Simulation summary

At the PBEsol level, CdZnS2 in P3m1 (remark: doubtful) shows a static dielectric constant of 9.
At the r²SCAN level, SrAgSCl in P4/nmm (-1.2% [001] uniaxial strain) shows a static dielectric constant of 29.
At the r²SCAN level, Rb2PN5 in Fmmm shows a static dielectric constant of 6.
According to r²SCAN, Mg3HgTe4 in P-43m has a static dielectric constant of 10.
According to PBEsol, SrZrGe2O7 in C2 has a static dielectric constant of 14.
At the r²SCAN level, Mg2SeTe in I-42d (+2.4% biaxial strain in the (001) plane, other dimensions held) shows a static dielectric constant of 7.
At the PBEsol level, Ti4NiPt3Ge4 in P-43m (remark: doubtful) shows a static dielectric constant of 25.
According to PBEsol, Zn2Cd3SSe4 in Imm2 (remark: doubtful) has a static dielectric constant of 11.